Computed values

| crystal | space group | system | theory | result |
|---|---|---|---|---|
| CdGaAsS | R3m | +2% (0001) biaxial strain | DFT-r2SCAN | cell length a 4.132 Å; unit cell dimension c 19.99 Å; mass per unit volume 4.873 g/cc; ⟨d_NN⟩ 2.435 Å; shortest As nearest-neighbour distance 2.496 Å; longest As bond length in the first coordination shell 2.617 Å |
| Cs2AcLaS4 | P2/m | - | DFT-HSE06 | cell length a 7.629 Å; unit cell dimension b 4.403 Å; unit cell dimension c 8.465 Å; mass per unit volume 4.652 g/cc; ⟨d_NN⟩ 3.102 Å; cell angle beta (conventional cell) 107.5 degrees |
| Zn6Te5S | Cm | -1% (001) biaxial strain | r2SCAN+D3(BJ) | cell length a 7.212 Å; unit cell dimension b 12.49 Å; unit cell dimension c 7.444 Å; mass per unit volume 5.564 g/cc; ⟨d_NN⟩ 2.510 Å; shortest Te nearest-neighbour distance 2.592 Å |
| AlInO2Cl2 | Pmm2 | - | HSE06+D3 | cell length a 3.310 Å; unit cell dimension b 3.819 Å; unit cell dimension c 8.269 Å; mass per unit volume 3.887 g/cc; ⟨d_NN⟩ 2.132 Å |
| Cs2AcLaSeS3 | Pm | - | DFT-r2SCAN | cell length a 7.699 Å; unit cell dimension b 4.447 Å; unit cell dimension c 8.577 Å; mass per unit volume 4.786 g/cc; ⟨d_NN⟩ 3.119 Å; cell angle beta (conventional cell) 107.6 degrees |
| YNi3Cu2 | P6/mmm | +0.75% (0001) biaxial strain | DFT-r2SCAN | cell length a 4.945 Å; unit cell dimension c 3.904 Å; mass per unit volume 7.875 g/cc; ⟨d_NN⟩ 2.491 Å; shortest Ni nearest-neighbour distance 2.418 Å; longest Ni bond length in the first coordination shell 2.472 Å |
| NbMoSSe3 | P3m1 | - | r2SCAN+D3(BJ) | cell length a 3.344 Å; unit cell dimension c 12.75 Å; mass per unit volume 6.160 g/cc; ⟨d_NN⟩ 2.522 Å |
| Ca2YSe3 | C2/m | - | DFT-r2SCAN | cell length a 7.158 Å; unit cell dimension b 12.46 Å; unit cell dimension c 4.128 Å; mass per unit volume 4.483 g/cc; ⟨d_NN⟩ 2.912 Å; mean interatomic distance between yttrium and its 6 nearest neighbouring atoms 2.908 Å |